* LiBiTe2 [R-3m]: PET-OMAD-S (machine-learned potential) Voigt–Reuss–Hill shear modulus 17.27 GPa, isotropic Young's modulus in the Voigt–Reuss–Hill (VRH) scheme 43.64 GPa, elastic tensor component C11 59.90 GPa, elastic tensor component C12 19.85 GPa, elastic tensor component C13 20.72 GPa, elastic tensor component C33 39.36 GPa
* MgSe [Pmmn]: PET-OMAD-S (machine-learned potential) Voigt–Reuss–Hill shear modulus 10.34 GPa, isotropic Young's modulus in the Voigt–Reuss–Hill (VRH) scheme 27.90 GPa, VRH Poisson's ratio 0.349, longitudinal wave speed cL in a polycrystal 3.826 km/s, vt (polycrystal) 1.842 km/s, elastic Debye temperature θD 202.7 K
* InLuO₈Ta₂ [Cm]: SevenNet-0 (machine-learned potential) Voigt–Reuss–Hill shear modulus 42.35 GPa, isotropic Young's modulus in the Voigt–Reuss–Hill (VRH) scheme 116.2 GPa, VRH Poisson's ratio 0.372, longitudinal wave speed cL in a polycrystal 5.348 km/s, vt (polycrystal) 2.414 km/s, elastic Debye temperature θD 329.8 K
* MgZn4SeTe4 [Imm2]: PET-OMat-S (machine-learned potential) Voigt–Reuss–Hill shear modulus 19.63 GPa, isotropic Young's modulus in the Voigt–Reuss–Hill (VRH) scheme 51.00 GPa, VRH Poisson's ratio 0.299, longitudinal wave speed cL in a polycrystal 3.712 km/s, vt (polycrystal) 1.988 km/s, elastic Debye temperature θD 214.5 K
* BiCu₂GaO₆ [R3]: PBEsol Voigt–Reuss–Hill shear modulus 42.13 GPa, isotropic Young's modulus in the Voigt–Reuss–Hill (VRH) scheme 115.2 GPa, elastic tensor component C11 242.1 GPa, elastic tensor component C12 153.9 GPa, elastic tensor component C13 100.2 GPa, elastic tensor component C33 162.7 GPa
* CLa₂Se [P6₃/mmc]: PET-OMAD-S (machine-learned potential) Voigt–Reuss–Hill shear modulus 29.25 GPa, isotropic Young's modulus in the Voigt–Reuss–Hill (VRH) scheme 78.30 GPa, elastic tensor component C11 115.8 GPa, elastic tensor component C12 71.12 GPa, elastic tensor component C13 63.51 GPa, elastic tensor component C33 103.1 GPa
* AsCa₂LiO [P4/mmm]: MACE-MPA-0 (machine-learned potential) Voigt–Reuss–Hill shear modulus 44.58 GPa, isotropic Young's modulus in the Voigt–Reuss–Hill (VRH) scheme 107.5 GPa, elastic tensor component C11 117.0 GPa, elastic tensor component C12 35.28 GPa, elastic tensor component C13 32.95 GPa, elastic tensor component C33 112.4 GPa
* BeCdGe2P4 [I-4]: MACE-MPA-0 (machine-learned potential) Voigt–Reuss–Hill shear modulus 27.55 GPa, isotropic Young's modulus in the Voigt–Reuss–Hill (VRH) scheme 72.73 GPa, elastic tensor component C11 90.84 GPa, elastic tensor component C12 51.69 GPa, elastic tensor component C13 56.71 GPa, elastic tensor component C33 94.99 GPa
* CdHg4Se2Te3 [I-4m2]: PBEsol Voigt–Reuss–Hill shear modulus 13.50 GPa, isotropic Young's modulus in the Voigt–Reuss–Hill (VRH) scheme 36.82 GPa, elastic tensor component C11 69.56 GPa, elastic tensor component C12 27.30 GPa, elastic tensor component C13 39.52 GPa, elastic tensor component C33 53.48 GPa
* Ba3SrGa4Si4 [P-6m2]: PET-OMAD-S (machine-learned potential) Voigt–Reuss–Hill shear modulus 38.30 GPa, isotropic Young's modulus in the Voigt–Reuss–Hill (VRH) scheme 91.48 GPa, elastic tensor component C11 111.8 GPa, elastic tensor component C12 29.22 GPa, elastic tensor component C13 23.96 GPa, elastic tensor component C33 78.30 GPa
* FeCoPt2Ni4 [C222]: PET-OMat-S (machine-learned potential) Voigt–Reuss–Hill shear modulus 92.50 GPa, isotropic Young's modulus in the Voigt–Reuss–Hill (VRH) scheme 218.9 GPa, Γ-point frequency of the computational cell's topmost phonon branch 266.2 cm⁻¹, E_mix (ref. CoPtNi₂ and FePtNi₂, both I4̄m2) 0.497 meV atom⁻¹, VRH Poisson's ratio 0.183, longitudinal wave speed cL in a polycrystal 4.348 km/s
* NaPt₂Te₃ [R3̄m]: PBEsol Voigt–Reuss–Hill shear modulus 8.49 GPa, isotropic Young's modulus in the Voigt–Reuss–Hill (VRH) scheme 23.22 GPa, elastic tensor component C11 76.59 GPa, elastic tensor component C12 25.70 GPa, elastic tensor component C13 17.67 GPa, elastic tensor component C33 26.31 GPa
* Co₂CrZn [Fm3̄m]: PET-OMat-S (machine-learned potential) Voigt–Reuss–Hill shear modulus 65.45 GPa, isotropic Young's modulus in the Voigt–Reuss–Hill (VRH) scheme 176.8 GPa, elastic tensor component C11 312.8 GPa, elastic tensor component C12 102.8 GPa, elastic tensor component C13 174.9 GPa, elastic tensor component C33 238.6 GPa
* InMgZr₂ [P4/mmm]: PET-OMAD-S (machine-learned potential) Voigt–Reuss–Hill shear modulus 35.20 GPa, isotropic Young's modulus in the Voigt–Reuss–Hill (VRH) scheme 90.82 GPa, elastic tensor component C11 104.0 GPa, elastic tensor component C12 60.88 GPa, elastic tensor component C13 52.29 GPa, elastic tensor component C33 109.8 GPa
* AsCdRb [P4/nmm]: SevenNet-0 (machine-learned potential) Voigt–Reuss–Hill shear modulus 7.05 GPa, isotropic Young's modulus in the Voigt–Reuss–Hill (VRH) scheme 17.63 GPa, elastic tensor component C11 30.96 GPa, elastic tensor component C12 9.48 GPa, elastic tensor component C13 8.69 GPa, elastic tensor component C33 9.61 GPa
* AgIrLa₂ [P4/mmm]: MACE-MPA-0 (machine-learned potential) Voigt–Reuss–Hill shear modulus 20.87 GPa, isotropic Young's modulus in the Voigt–Reuss–Hill (VRH) scheme 57.24 GPa, elastic tensor component C11 101.7 GPa, elastic tensor component C12 58.06 GPa, elastic tensor component C13 60.60 GPa, elastic tensor component C33 104.8 GPa
* AuCuIn₂Te₄ [I4̄]: PET-OMAD-S (machine-learned potential) Voigt–Reuss–Hill shear modulus 15.64 GPa, isotropic Young's modulus in the Voigt–Reuss–Hill (VRH) scheme 42.37 GPa, elastic tensor component C11 60.04 GPa, elastic tensor component C12 41.85 GPa, elastic tensor component C13 42.88 GPa, elastic tensor component C33 61.10 GPa
* Ba3InO [Pm-3m]: SevenNet-l3i5 (machine-learned potential) Voigt–Reuss–Hill shear modulus 13.49 GPa, isotropic Young's modulus in the Voigt–Reuss–Hill (VRH) scheme 34.78 GPa, elastic tensor component C11 45.26 GPa, elastic tensor component C12 18.56 GPa, elastic tensor component C44 13.58 GPa, VRH Poisson's ratio 0.289
* ordered BeSnP₁.₅As₀.₅ [C2]: SevenNet-0+D3(BJ) (machine-learned potential) Voigt–Reuss–Hill shear modulus 24.21 GPa, isotropic Young's modulus in the Voigt–Reuss–Hill (VRH) scheme 65.67 GPa, VRH Poisson's ratio 0.356, longitudinal wave speed cL in a polycrystal 4.955 km/s, vt (polycrystal) 2.340 km/s, elastic Debye temperature θD 289.4 K
* Fe₃Rh₂ [I4/mmm]: PET-OMat-S (machine-learned potential) Voigt–Reuss–Hill shear modulus 72.16 GPa, isotropic Young's modulus in the Voigt–Reuss–Hill (VRH) scheme 191.3 GPa, elastic tensor component C11 242.7 GPa, elastic tensor component C12 149.6 GPa, elastic tensor component C13 158.9 GPa, elastic tensor component C33 226.1 GPa
* C₄Si₃Ti [P3m1]: PET-OMat-S (machine-learned potential) Voigt–Reuss–Hill shear modulus 104.6 GPa, isotropic Young's modulus in the Voigt–Reuss–Hill (VRH) scheme 264.7 GPa, elastic tensor component C11 392.9 GPa, elastic tensor component C12 101.3 GPa, elastic tensor component C13 69.84 GPa, elastic tensor component C33 426.6 GPa
* InO₇Si₂Y [C2]: SevenNet-0+D3(BJ) (machine-learned potential) Voigt–Reuss–Hill shear modulus 55.44 GPa, isotropic Young's modulus in the Voigt–Reuss–Hill (VRH) scheme 146.9 GPa, Γ-point frequency of the computational cell's topmost phonon branch 1058 cm⁻¹, VRH Poisson's ratio 0.325, longitudinal wave speed cL in a polycrystal 6.938 km/s, vt (polycrystal) 3.533 km/s
* MnNi₂ [C2/m]: SevenNet-0 (machine-learned potential) (remark: not the ground state) Voigt–Reuss–Hill shear modulus 45.01 GPa, isotropic Young's modulus in the Voigt–Reuss–Hill (VRH) scheme 122.8 GPa, VRH Poisson's ratio 0.364, longitudinal wave speed cL in a polycrystal 5.053 km/s, vt (polycrystal) 2.335 km/s, elastic Debye temperature θD 346.4 K
* AgAlSr₂ [Amm2]: MACE-MPA-0 (machine-learned potential) Voigt–Reuss–Hill shear modulus 12.24 GPa, isotropic Young's modulus in the Voigt–Reuss–Hill (VRH) scheme 31.52 GPa, VRH Poisson's ratio 0.287, longitudinal wave speed cL in a polycrystal 3.241 km/s, vt (polycrystal) 1.771 km/s, elastic Debye temperature θD 183.3 K
* AgSTl [P6̄m2]: PBEsol Voigt–Reuss–Hill shear modulus 13.21 GPa, isotropic Young's modulus in the Voigt–Reuss–Hill (VRH) scheme 36.38 GPa, elastic tensor component C11 94.16 GPa, elastic tensor component C12 75.06 GPa, elastic tensor component C13 30.20 GPa, elastic tensor component C33 46.18 GPa
* CuHfPdPt [Pmmm]: SevenNet-l3i5 (machine-learned potential) Voigt–Reuss–Hill shear modulus 54.89 GPa, isotropic Young's modulus in the Voigt–Reuss–Hill (VRH) scheme 149.7 GPa, VRH Poisson's ratio 0.364, longitudinal wave speed cL in a polycrystal 4.221 km/s, vt (polycrystal) 1.954 km/s, elastic Debye temperature θD 261.7 K
* ScGa2AlN4 [Pmm2]: SevenNet-l3i5 (machine-learned potential) Voigt–Reuss–Hill shear modulus 72.08 GPa, isotropic Young's modulus in the Voigt–Reuss–Hill (VRH) scheme 188.4 GPa, VRH Poisson's ratio 0.307, longitudinal wave speed cL in a polycrystal 7.545 km/s, vt (polycrystal) 3.981 km/s, elastic Debye temperature θD 575.5 K
* ordered K₀.₅Li₂.₅Bi [P3m1]: PET-OMat-S+D3(BJ) (machine-learned potential) Voigt–Reuss–Hill shear modulus 13.74 GPa, isotropic Young's modulus in the Voigt–Reuss–Hill (VRH) scheme 33.54 GPa, elastic tensor component C11 54.18 GPa, elastic tensor component C12 12.27 GPa, elastic tensor component C13 5.55 GPa, elastic tensor component C33 32.54 GPa
* WMoSi [Pmmn]: PET-MAD-S 1.6 (machine-learned potential) Voigt–Reuss–Hill shear modulus 134.8 GPa, isotropic Young's modulus in the Voigt–Reuss–Hill (VRH) scheme 338.1 GPa, VRH Poisson's ratio 0.255, longitudinal wave speed cL in a polycrystal 5.956 km/s, vt (polycrystal) 3.418 km/s, elastic Debye temperature θD 460.6 K
* Hg2PbGeP4 [I-4]: PBEsol Voigt–Reuss–Hill shear modulus 30.02 GPa, isotropic Young's modulus in the Voigt–Reuss–Hill (VRH) scheme 78.12 GPa, elastic tensor component C11 91.49 GPa, elastic tensor component C12 52.46 GPa, elastic tensor component C13 52.94 GPa, elastic tensor component C33 89.54 GPa
* ordered YGa₁.₅Al₁.₅ [Pmmm]: HSE06 Voigt–Reuss–Hill shear modulus 53.55 GPa, isotropic Young's modulus in the Voigt–Reuss–Hill (VRH) scheme 129.4 GPa, VRH Poisson's ratio 0.208, longitudinal wave speed cL in a polycrystal 5.345 km/s, vt (polycrystal) 3.246 km/s, elastic Debye temperature θD 399.4 K
* BaLa₂Se₅Zn [I4/mcm]: PET-MAD-S 1.6 (machine-learned potential) Voigt–Reuss–Hill shear modulus 25.21 GPa, isotropic Young's modulus in the Voigt–Reuss–Hill (VRH) scheme 64.87 GPa, elastic tensor component C11 78.98 GPa, elastic tensor component C12 37.17 GPa, elastic tensor component C13 33.69 GPa, elastic tensor component C33 89.01 GPa